| Compound | Space group | Theory | net magnetization [Bohr magnetons per atom] |
|---|---|---|---|
| Pt$_2$Cu | Pnma | r²SCAN | 0.00 |
| Pt3Te8 | R-3 | r2SCAN+rVV10 | 0.00 |